DFT results

Within GGA-PBEsol, Sn2AsSe (#166) (keeping the Sn2AsTe lattice) (remark: doubtful) is found to have an average band velocity magnitude at EF of 6.282 10⁵ m/s.

ordered Cd0.75Hg0.25Te (#160) (+0.75% strain applied along the [1-100] axis) was studied in HSE, where its a-axis length equals 4.664 Å, its c-axis lattice parameter equals 45.37 Å, its density equals 6.141 g/cc, its avg. NN distance rNN equals 2.843 Å, its min. Te–1NN distance equals 2.842 Å and its first-shell Te bond distance (max.) equals 2.848 Å.

Within optPBE-vdW, ordered W0.5Mo0.5Ru (#47) (remark: without LO-TO splitting) is found to have a highest phonon wavenumber at q = 0 (without LO–TO splitting) of 215 cm⁻¹.

Within r²SCAN, In5P2As2Sb (#44) is found to have a compression modulus of 58 GPa.

Within revM06, PbRhNb (#216) (keeping the NbRhSn lattice) is found to have a theoretical bandgap of 2.89 eV.

Within HSE, AlGa4Sb3As2 (#44) is found to have a volume per atom of 26.5 Å3/atom.

Fe2MnGd2 (#71) was studied in GGA-PBEsol, where its a-axis length equals 3.736 Å, its b-axis length equals 5.083 Å, its c-axis lattice parameter equals 8.943 Å, its density equals 9.407 g/cc, its avg. NN distance rNN equals 2.503 Å and its min. Gd–1NN distance equals 2.861 Å.

Within HSE, Cu3Nb (#221) (remark: without LO-TO splitting) is found to have a highest phonon wavenumber at q = 0 (without LO–TO splitting) of 162 cm⁻¹.